## amorphous In-Ga-Zn-O (In:Ga:Zn = 2:2:1), Ga atom (bonded to 5 O at 1.90 to 1.97 Å), quenched sample no. 3, free of defects
r2SCAN with semicore states results
remark: such values missed their lab check; a learned potential made the glass
C_Q(⁷¹Ga): 14.9 MHz

## gaseous TaCl2(OEt), name: dichloro(ethoxo)tantalum
ωB97X-D3(BJ) results
zero-point energy correction: 1.986 eV

## hydroxylated α-Al2O3(0001) slab carrying 15.3 bridging OH groups per square nanometer of surface, O atom (bonded to C and Hf; accepting an H bond from O; one of 3 alike) of intact adsorbed Hf(OMe)4, surface coverage 0.73 nm⁻²
PBEsol ΔSCF on r2SCAN+rVV10 geometries results
remark: its lab check passed, but had no case like this
O 1s BE (vs. E_vac of the adsorbate-free surface, one-point calibration to experiment): 535.22 eV
O 1s relative binding energy (substrate line set to zero): 0.88 eV

## gaseous SiMe2(SMe)⁺, singlet, cation of: (methanethiolato)dimethylsilicon
ωB97X-D3(BJ) results
Si–C distance (center to ligand): 1.824 angstrom
d(Si–S): 2.025 angstrom
θ_C-Si-C: 122 deg
minimum C-Si-S angle: 117 deg
largest C–Si–S bond angle: 121 deg

## InGaZnO4 (P2/m), Ga on Zn's site next to N on O's site, Ga and Zn ordered in rows, charge +1, spin 1/2, on the O site with 2 Ga and 2 Zn at a mean 2.03 Å, about Cs symmetry, nucleus: Ga with 4 O at 1.87 to 2.17 Å and 1 N at 1.96 Å, 1.96 Å from the atom with the most spin, mean of 2 alike
HSE06 results
nuclear quadrupole coupling constant (NQCC) of gallium-69: 13.7 MHz
EFG asymmetry parameter η: 0.53
net unpaired spin inside the atomic Voronoi polyhedron: -0.008 electrons
s-projected spin magnetization within the atom's PAW sphere: -0.006 electrons
site-projected net spin of p character (PAW sphere): -0.009 electrons
d-orbital spin population in the atom's PAW sphere: 0.003 electrons

## gas-phase dissociative ionization e⁻ + SbMe → Sb + CH3⁺ + 2 e⁻
PBE0-D3(BJ)//ωB97X-D3(BJ) results
remark: not checked against measurements
0 K thermochemical limit for the reaction: 12.10 eV

## hydroxylated bixbyite In2O3(111), with 3.4 bridging OH per nm², band of the antisymmetric C-H stretch of CH3 bonded to Si (6 modes per cell) at the reacting site after the step O-H* + SiMe3(NMe2) → O-SiMe3* + HNMe2, 1.8 nm² cell
r2SCAN+rVV10 results
remark: such values missed their lab check in r2SCAN+rVV10; noisy force constants; the product may have lower forms
harmonic vibrational frequency (intensity-weighted average): 3077 1/cm
Morse-corrected vibrational frequency: 2948 1/cm
harmonic frequency of the deuterated isotopologue (D replacing H): 2275 1/cm

## gas-phase reaction Ga(SH)3 → Ga(SH)2 + SH
PBE0-D3(BJ) results
initial-state Ga-S bond length for the ligand that is lost: 2.186 angstrom
total Wiberg-Mayer bond order to the leaving ligand: 1.07
reciprocal of the compliance constant of the bond that breaks: 219 N/m
total Bader charge of the departing ligand in the reactant complex: -0.43 e
electronic dissociation energy with fragments kept at their geometries in the reactant: 348 kJ/mol

## the reaction Al(acac)I* → Al(acac)* + I* on Al/Ir-terminated IrAl(110), acac: acetylacetonate
optB88-vdW//rev-vdW-DF2 results
remark: this method puts whole depositions too far uphill
ΔE of reaction with adsorbates at infinite separation: -0.24 eV

## thermal ALD of Mo on Mo(110) using CpMo(CO)3H followed by N2O, doses: 10 Pa for 2 s then 100 Pa for 10 s, with 5 s purges
a mean-field microkinetic model on optB88-vdW//rev-vdW-DF2 (worse than guessing on published processes) results
remark: this model missed its lab check; the model has no sink for the precursor's carbon, so any that stays limits growth; saturation is unsure, as dense layers rebuild the surface; self-limited growth
net Mo growth per cycle at 400 °C: 3.6 atoms/nm²

## breakup of adsorbed SiHN(C(CH3)(NCH(CH3)2))(CH(CH3)2) into surface-bound iPr-amd and SiH fragments on the Ni-terminated δ-Ni2Si(100) slab (bulk axes b < a < c), iPr-amd: N,N'-diisopropylacetamidinate
RPBE//rev-vdW-DF2 results
remark: not checked against measurements
ΔE of reaction with adsorbates at infinite separation: 0.12 eV

## initially clean Ge(100)-p(2×2) with buckled dimers after adsorption of 3.1 Br atoms per nm², removal of one surface atom as GeBr2(g), surface area of 1.28 nm² per cell
r2SCAN+rVV10 results
remark: not checked against measurements; an upper bound
E_rem, lowest value among the sites found, any ligands sourced from the surface: 3.84 eV

## Sn-doped Ru(10-10) (one substitutional dopant, site 4.6 Å below the surface)
rev-vdW-DF2 results
Sn z-coordinate relative to the top atoms of the clean slab (positive towards vacuum): -4.57 angstrom
off-centre displacement of the tin atom: 0.02 angstrom
closest tin–ruthenium contact distance: 2.72 angstrom
atoms-in-molecules (AIM) charge of tin: 0.59 e
maximum host-atom displacement: 0.10 angstrom

## orthorhombic Pca2_1 Hf0.5Zr0.5O2 with La and Ce on 6.25% and 3.12% of the cation sites and compensating V_O on 1.56% of the O sites, no applied stress, random alloy modelled by one Zr15Hf14La2CeO63 SQS, single-domain, axis convention: 1 the longest axis, 3 parallel to P on the fluorite-referenced branch
r2SCAN results
remark: not checked against measurements
e33: -1.37 C/m2
e31: -1.56 C/m2
e32: -1.52 C/m2
e15: -0.27 C/m2
e24: 0.64 C/m2

## AuAl2 (Fm-3m), interstitial O, most stable site, O next to 2 Al, O taken from O2 gas
PBEsol on rescaled r2SCAN geometries results
remark: not checked against measurements
solution energy E_sol excluding zero-point energy: -1.65 eV
solution energy including r2SCAN zero-point energy: -1.62 eV

## second transition state in the aqueous cleavage of the Si-O bond of Si(OH)3-OGa(OH)2(H2O) (a cluster model of a silicate of Ga) by acid hydrolysis with H3O⁺, 3 further explicit waters, etchant at 1 mol/L, associative path; at this point: H transfer
ωB97M-V/SMD//B3LYP-D4 results
Si-O Wiberg bond order (bond to the leaving group): 0.57
IAO atomic charge at the Si centre: 1.89 e
q_IAO(leaving O): -0.81 e

## the reaction TiCpCl3* → Ti(cyclo[CCHCHCHCH])Cl3* + H* on Si-terminated C54-TiSi2(111) precovered with 7.3 CH3 per nm², 1.36 nm² cell
harmonic transition-state theory on rev-vdW-DF2 results
remark: this method missed its lab check on clean surfaces' barriers; the surface itself rearranges; counts from the reactant's rearranged layer; the top may be too high, as its layer is in a higher form than the reactant's; may include a further rebuilding of the surface; may be too fast, as any rise to the separated fragments isn't counted
log₁₀ of the reaction probability per gas-surface collision at 300 °C, without blocking by the layer: -18.5

## amorphous In-Ga-Zn-O (In:Ga:Zn = 10:1:1), In atom (bonded to 5 O; to 6 O without the defect; 3.89 Å from the defect) at an O vacancy (charge +2; the missing O was bonded to 2 In and 1 Zn; nearest metals In at 2.1 Å, Zn at 2.2 Å, In at 2.6 Å, In at 3.3 Å and In at 3.4 Å)
HSE06 on r2SCAN geometries results
remark: such values missed their lab check, which had only other elements; a learned potential made the glass
¹¹⁵In NMR quadrupolar coupling parameter C_Q: 164 MHz

## second intermediate along the pathway by which H3PO4 breaks the Ga–O bond of GaF2(H2O)-OGa(OH)2(H2O) (a cluster representing Ga2O3) in water, 3 further explicit waters, etchant at 1 mol/L, a path on which the metal first binds the new group; at this point: with the bond whole and a new group other than water on the metal
ωB97M-V/SMD//B3LYP-D4 results
Ga-O Wiberg bond order (bond to the leaving group): 0.40
IAO atomic charge at the Ga centre: 1.35 e
q_IAO(leaving O): -0.81 e

## acid-assisted Ge–Cl hydrolysis of Ge(OH)3-Cl in water (acid: H3O⁺), 3 extra explicit H2O, [etchant] = 1 M, associative pathway
LC-ωPBE-D3(BJ)/SMD//B3LYP-D4 results
remark: this method missed its lab check; the change with temperature is unreliable; probably too high, as the hydronium must stay beside the bond
lg(k/s⁻¹) per bond from Eyring theory at 80 °C and c(etchant) = 1 mol/L: -1.2
lg(k/s⁻¹) per bond from Eyring theory at 160 °C and c(etchant) = 1 mol/L: -0.7

## amorphous TiO2 with 4.1 OH per nm², reaction Ru(tmm)(CO)3 → Ru(tmm)(CO)2* + CO (Ru(tmm)(CO)3 = tricarbonyl(trimethylenemethane)ruthenium) at a full inhibitor layer of pyridine (bound by pyridine + H* → C5H6N*; 1.4 per nm²), less one molecule per cell,, 1.46 nm² cell, gas at 10 Pa
transition-state theory on rev-vdW-DF2//r2SCAN+rVV10 results
remark: not checked against measurements; an unconfirmed saddle; one patch of a glass that a learned potential made; with estimated vibrations
log10 of the rate constant from the adsorbed state in s⁻¹ at 250 °C: -3.7

## bare Si(100), with buckled dimers (p(2×2)) versus dried amorphous SiO2, with strained, exposed Si and 1.4 free OH per nm², initial uptake of (tert-butyl)phosphine with no inhibitor, precursor pressure of 10 Pa
transition-state theory on optB88-vdW//r2SCAN+rVV10 (no better than guessing on published processes) results
remark: r2SCAN+rVV10 missed its lab check on sticking probabilities; first steps on ideal surfaces, not a film's selectivity; one patch of a glass that a learned potential made; the limits are for a further step that takes 1 s or no time; the slab has a lower form; this approach missed its lab check on selectivity; uptake on bare Si may be too low
low end of the range for log10 of the rate of uptake on bare silicon normalised to that on dried SiO2 at 400 °C: -0.6
low end of the range for log10 of the rate of uptake on bare silicon normalised to that on dried SiO2 at 500 °C: -1.4
low end of the range for log10 of the rate of uptake on bare silicon normalised to that on dried SiO2 at 600 °C: -1.2
upper limit of log10 uptake-rate selectivity for bare Si over dried SiO2 at 400 °C: 7.6
upper limit of log10 uptake-rate selectivity for bare Si over dried SiO2 at 500 °C: 8.8
upper limit of log10 uptake-rate selectivity for bare Si over dried SiO2 at 600 °C: 9.7

## Sn_Ta in a-Ta75Si25, averaged over sites
RPBE on r2SCAN geometries results
remark: not checked against measurements; a learned potential made the glass; only 2 sites gave a value; sites were chosen for an easy hop of the host's atom
energy gained on bringing a Ta vacancy from far away to a neighbouring site: 0.30 eV

## pristine NiSi(010) in the Pnma setting with b as the smallest lattice parameter, Cl atom (in Cl3MoO; bonded to Mo, and to Ni of the surface; one of 2 alike) of reacted MoOCl4 (split into Cl3MoO (on Ni and Si) and Cl (on Si)), surface coverage 0.89 nm⁻²
r2SCAN ΔSCF on r2SCAN+rVV10 geometries results
remark: not checked against measurements; the thin slab distorts; the surface is metastable, as it has a lower form; other products may be lower
ΔBE(Cl 2p3/2) vs. Cl bonded to Mo in MoOCl4(g) (adsorbate-free surface work function Φ added): -3.03 eV
initial-state Cl 2p3/2 chemical shift referenced to Mo-bonded Cl in the free MoOCl4 molecule, after adding the surface's pre-adsorption work function: -0.82 eV
core-hole screening part of the Cl 2p3/2 CLS relative to Cl bonded to Mo in an isolated MoOCl4 molecule, with the pre-adsorption surface work function added to the binding energy: -2.21 eV